Calculated properties

- WGe2 in I4/mmm, Sb substituting for W, 1 in 9: SOGGA11 substitution energy 3.30 eV
- MgTaRh2 in P4/mmm, tetragonal, Nb substitutional on Ta, 1 in every 8 substituted: HSE06 substitution energy -0.31 eV
- Hf3NbCN2 in I4mm, W substituting for Hf (4-fold site), 1 in 15: HSE06 (remark: doubtful: it includes the strain energy of another functional's geometry) substitution energy 1.71 eV
- Sr2MnS2F2 in P-4m2, Cr substituting for Mn, 1 in 4: PBEsol substitution energy 0.85 eV
- MgHg4Te5 in Cm, In substituting for Hg (site 3 of 4), 1 in 12: r²SCAN (remark: doubtful) substitution energy -0.23 eV
- D03 Fe3Ga in Fm-3m, Al substituting for Ga, 1 in 8: LDA substitution energy -0.35 eV
- IrSn in P-3m1, trigonal, Pb substitutional on Ir, 1 in every 18 substituted: HSE06 (remark: doubtful) substitution energy 1.85 eV
- Ti2SiSb3 in P-4m2, tetragonal, Bi substitutional on Sb (9-fold site), 1 in every 12 substituted: rMS-RPBEl (remark: doubtful: it includes the strain energy of another functional's geometry) substitution energy 0.49 eV